With ωB97M-V/SMD//B3LYP-D4, we obtain for the second intermediate in the aqueous oxidation of the Si-Sb bond of SiH2(OH)-SbH2 (a cluster model of antimony-doped silicon) by H2O2 with F⁻ (3 further explicit waters, etchant at 1 mol/L, its parts already together, multistep oxidation; at this point: with the bond broken and a new group on the center) an IAO atomic charge at the Si centre of 1.38 e and an IAO partial charge of the leaving antimony atom of -0.54 e.

Calculations on the second intermediate in the aqueous cleavage of the Si-Ge bond of Si(OH)3-Ge(SiH3)3 (a cluster model of SiGe) by HF2⁻ (3 further explicit waters, etchant at 1 mol/L, associative path; at this point: with the bond broken and a new group on the center) with ωB97M-V/SMD//B3LYP-D4 yield an IAO atomic charge at the Si centre of 1.99 e, an IAO partial charge of the leaving germanium atom of -0.59 e and a Si–F Wiberg index for the newly created bond of 0.61.

Calculations on the second intermediate in the aqueous cleavage of the Si-Si bond of Si(OH)3-SiH2SiH3 (a cluster model of silicon) by water (3 further explicit waters, in pure water, associative path; at this point: with the bond broken and a new group on the center) with ωB97M-V/SMD//B3LYP-D4 yield an IAO atomic charge at the Si centre of 1.96 e and an IAO partial charge of the leaving silicon atom of -0.31 e.

With ωB97M-V/SMD//B3LYP-D4, we obtain for the second intermediate in the aqueous cleavage of the Si-Si bond of SiH2-Si on an edge of a ten-atom cage cut from silicon and capped with H, as on a (100) face (a cluster model of silicon) by HF2⁻ with NH4⁺ (3 further explicit waters, etchant at 1 mol/L, its parts already together, associative path; at this point: with the bond broken and a new group on the center) an IAO atomic charge at the Si centre of 0.93 e, an IAO partial charge of the leaving silicon atom of -0.39 e and a Si–F Wiberg index for the newly created bond of 0.59.

With ωB97M-V/SMD//B3LYP-D4, we obtain for the second intermediate in the aqueous cleavage of the Si-Si bond of SiF3-Si(SiH3)(GeH3)2 (a cluster model of SiGe) by HF (3 further explicit waters, etchant at 1 mol/L, associative path; at this point: with the bond broken and a new group on the center) an IAO atomic charge at the Si centre of 2.17 e and an IAO partial charge of the leaving silicon atom of -0.39 e.

Calculations on the third transition state in the aqueous cleavage of the Si-P bond of Si(OH)3-PH2 (a cluster model of phosphorus-doped silicon) by F⁻ (3 further explicit waters, etchant at 1 mol/L, associative path; at this point: H transfer) with ωB97M-V/SMD//B3LYP-D4 yield an IAO atomic charge at the Si centre of 1.96 e and an IAO partial charge of the leaving phosphorus atom of -0.48 e.

Calculations on the fifth transition state in the aqueous cleavage of the Si-H bond of SiH2(NH2)-H (a cluster model of hydrogen-rich nitride or polysilazane) by OH⁻ (3 further explicit waters, etchant at 1 mol/L, associative path; at this point: Si-N breaks and 2 H transfers) with ωB97M-V/SMD//B3LYP-D4 yield an IAO atomic charge at the Si centre of 1.34 e and an IAO partial charge of the leaving hydrogen atom of -0.48 e.

With ωB97M-V/SMD//B3LYP-D4, we obtain for Int-2 in the acidic hydrolytic breaking of the silicon–germanium bond of Si(OH)$_{3}$–GeH$_{3}$ (cluster model for SiGe) with aqueous H$_{3}$O⁺ (3 further explicit waters, etchant at 1 mol/L, associative path; at this point: with the bond broken and a new group on the center) an IAO atomic charge at the Si centre of 1.98 e and an IAO partial charge of the leaving germanium atom of -0.33 e.

Calculations on the SiH$_{2}$(GeH$_{3}$)-GeH$_{3}$ SiGe cluster at the third intermediate of aqueous F⁻ cleavage of its Si-Ge bond (1 further explicit water, etchant at 1 mol/L, associative path; at this point: with the bond broken and a new group on the center) with ωB97M-V/SMD//B3LYP-D4 yield an IAO atomic charge at the Si centre of 0.93 e and an IAO partial charge of the leaving germanium atom of -0.41 e.

Calculations on the fourth transition state in the aqueous cleavage of the Si-Si bond of Si(OSiH3)2(SiH3)-SiH3 (a cluster model of silicon under its native oxide) by F⁻ (3 further explicit waters, etchant at 1 mol/L, associative path; at this point: H transfer) with ωB97M-V/SMD//B3LYP-D4 yield an IAO atomic charge at the Si centre of 1.53 e and an IAO partial charge of the leaving silicon atom of -0.10 e.

With ωB97M-V/SMD//B3LYP-D4, we obtain for the second intermediate in the aqueous cleavage of the Si-Ge bond of SiH3-GeH3 (a cluster model of SiGe) by HF2⁻ with NH4⁺ (3 further explicit waters, etchant at 1 mol/L, its parts already together, associative path; at this point: with the bond broken and a new group on the center) an IAO atomic charge at the Si centre of 1.06 e, an IAO partial charge of the leaving germanium atom of -0.39 e and a Si–F Wiberg index for the newly created bond of 0.56.

With ωB97M-V/SMD//B3LYP-D4, we obtain for the third transition state in the aqueous cleavage of the Si-Ge bond of Si(OH)3-GeH3 (a cluster model of SiGe) by F⁻ with NH4⁺ (3 further explicit waters, etchant at 1 mol/L, its parts already together, associative path; at this point: H transfer) an IAO atomic charge at the Si centre of 1.96 e and an IAO partial charge of the leaving germanium atom of -0.10 e.